First-principles data

Compound & Symmetry & Theory & Formation energy [eV atom⁻¹] \\
\hline
YWN₃ & R3c & vdW-DF3-opt1 & -1.26 \\
Ir₃GaB & R-3m & DFT-PBEsol & -0.21 \\
EuCu₂Ga₂ & P4/nmm & hybrid DFT (HSE06) & -0.32 \\
InGa₅B₂As₈ & R3m & DFT-PBEsol & -0.05 \\
Ba₂Zn₂Sn & C2/c & hybrid DFT (HSE06) & -0.37 \\
RhNiAl & P3m1 & PET-OMat-S (machine-learned potential) & -0.13 \\
V3Pt5 & P4/mmm & vdW-DF3-opt1 & -0.55 \\
Au2Ag2SnBi & Cmcm & PET-OMat-S (machine-learned potential) & -0.07 \\